{"formula": "Ta₂W₃CN₄", "sg": "Amm2, orthorhombic", "case": "+1% strain along the [001] axis, no transverse cell relaxation", "xc": "revPBE", "density of states within about 0.2 eV of the Fermi level [states/eV per atom]": 0.331}